Calculated properties

Compound	Symmetry	System	Method	Remark	Result
gas-phase reaction SiH2Me2 + HF → SiHMe2F + H2	-	-	PBE0-D3(BJ)	not checked against measurements; the barrier from the reactants' complex may be much higher	activation enthalpy at 298 K (one step, from separated reactants) 108.0 kJ/mol; activation entropy at 298 K and 1 bar (one step, from separated reactants) -133 J/(mol K)
Al3Sc	Pm-3m	Cl on Sc's site	PBEsol	not checked against measurements	formation energy relative to that of Cl's most stable site (extreme Al-rich limit, where a native defect costs no energy) 0.00 eV; formation energy relative to that of Cl's most stable site (extreme Sc-rich limit, where a native defect costs no energy) 2.29 eV; formation energy relative to that of Cl's most stable site (chemical potentials midway between their two extremes) 0.61 eV
H–Si(110) (every top-layer Si singly H-terminated)	-	reaction B2H6 → B2H5* + H* (opening one of the surface's Si-Si bonds), 1.25 nm² cell	HSE06-D3(BJ)//r2SCAN+rVV10	not checked against measurements	reaction energy (from the separated reactants to the adsorbed products) 0.55 eV
short-circuited Co(0001)/wurtzite Al<sub>0.75</sub>Sc<sub>0.25</sub>N(0001)/Co(0001) capacitor	-	8 cation planes thick, ordered alloy with zigzag chains of the rarer cation, hcp Co strained to fit the film, abrupt single-domain model	r2SCAN+rVV10	this method missed its lab check; an electrode reconstructed; includes any change in the interface's bonding	change in the electron barrier on polarization switching (pointing away from the electrode minus toward it) -0.34 eV; change in the electron barrier on polarization switching (pointing away from the electrode minus toward it, scaled to a thick film) -0.34 eV; effective screening length -0.013 Å
model SiOCH: methylated a-SiO<sub>2</sub>, 2.8 Si-CH<sub>3</sub> nm⁻², 1.4 OH nm⁻²	-	pentanenitrile adsorbed, 1.45 nm² cell	transition-state theory on HSE06-D3(BJ)//r2SCAN+rVV10	not checked against measurements; one patch of a glass that a learned potential made; the slab may have a lower form	Arrhenius activation energy of molecular desorption (250 °C) 0.89 eV; log10 of the rate constant of molecular desorption in s⁻¹ (150 °C) 7.0; log10 of the rate constant of molecular desorption in s⁻¹ (250 °C) 9.0; log10 of the rate constant of molecular desorption in s⁻¹ (350 °C) 10.4; log10 of the rate constant of molecular desorption in s⁻¹ (450 °C) 11.3
amorphous In-Ga-Zn oxide (In:Ga:Zn = 5:1:6)	-	mean spectrum of 8 random O atoms, defect-free, quenched sample 2, 1 eV broadening, energy scale calibrated to ZnO's measured peak	r2SCAN with a full core hole	not checked against measurements; a learned potential made the glass	peak cross-section of the O K-edge absorption (1st of 2 peaks) 0.93 Mb; peak cross-section of the O K-edge absorption (2nd of 2 peaks) 0.70 Mb
dinickel silicide	Pnma	randomly distributed Si_Ni substitutional defects, 12.0 per 100 lattice sites, or 18% of the Ni sites	LDA on PBEsol geometries	many defects may have changed form on relaxing; a cell changed shape, which a film might not allow	density of states at the Fermi level 0.41 states/(eV atom)
low-density a-InGaZnO<sub>4</sub> model with ρ = 5.24 g·cm⁻³	-	O atom (bonded to 1 In, 1 Ga and 2 Zn; to 1 In, 1 Ga and 1 Zn without the defect; 2.87 Å from the defect) at interstitial H (charge -1; as H on metal; nearest metals In at 1.9 Å, In at 2.1 Å, Ga at 3.1 Å, Zn at 3.3 Å and Zn at 3.5 Å)	r2SCAN	such values missed their lab check; a learned potential made the glass; usually not the lowest form at this charge; the sign means little, as η is near 1	quadrupole coupling C_Q of ¹⁷O 2.54 MHz; field-gradient asymmetry η 0.97